Formula; Space group; Theory; Result
BaAgAu3; Cmcm; r2SCAN; "Ba 5d PDOS at EF (states/eV/Ba atom) 0.18; Ag 4d PDOS at EF (states/eV/Ag atom) 0.026; Au 5d PDOS at EF (states/eV/Au atom) 0.030"
Tb5Sb3; P63/mcm; r2SCAN+rVV10; "stiffness matrix element C11 141 GPa; stiffness matrix element C12 60.6 GPa; stiffness matrix element C13 35.0 GPa; stiffness matrix element C33 129 GPa; stiffness matrix element C44 40.4 GPa"
AuRh2Se4; Fd-3m; r2SCAN; "bare plasma frequency ωpl 2.19 eV; rms band velocity at the Fermi level 2.38 ×10⁵ m/s; product of electrical resistivity ρ and carrier mean free path λ 26.3 ×10⁻¹⁶ Ω m²"
Pb2MnO2Cl2; C2/m; r2SCAN+U+rVV10; magnetic moment per atom 0.0 μB/atom
Na3Pu2TiS6; C2/m; r2SCAN; "E_hull 32 meV atom⁻¹; cohesive energy (E_coh) 4.47 eV per atom; density 4.99 g/cm^3; energy of formation including the spin-orbit interaction -1.782 eV per atom"
BaLa2Mn2O7; I4/mmm; r2SCAN+U; E_f -3.0 eV per atom
ordered Ba1.5Ca0.5Pb; Ibam; r2SCAN; "Vzz(Ca) -0.45 ×10²¹ V/m²; ηQ(Ca) 0.47; absolute value of eQV_zz/h at the calcium nucleus 0.445 MHz; highest-frequency Ca NQR line 0.093 MHz; Vzz(Pb) 10.2 ×10²¹ V/m²; ηQ(Pb) 0.17"
ordered SrIn3.5Ga0.5; P-4m2; r2SCAN; mean atomic volume 28 Å³ per atom